crystal  system  theory  Ge-F distance at the transition state (a bond that the reaction forms) [Å]  S-H distance at the transition state (a bond that the reaction forms) [Å]  scissile F–H bond length in the transition structure [Å]  scissile Ge–S bond length in the transition structure [Å]  lower bound on the imaginary frequency of the transition state [cm-1]
Ge(100)-(2×1) saturated with coadsorbed SH and H (one of each per dimer, SH in a same-side arrangement along the row)  etch step (*Ge)2(*GeH)Ge(SH) + HF(g) → (*Ge)2(*GeH)GeF + H2S(g) (HF replacing SH), at the Ge coordinated before reaction to one S (2.27 Å) and three Ge (2.45, 2.46, 2.51 Å), the 2.27 Å bond breaking, 1.28 nm² cell  r²SCAN+rVV10  2.15  1.41  1.54  2.55  332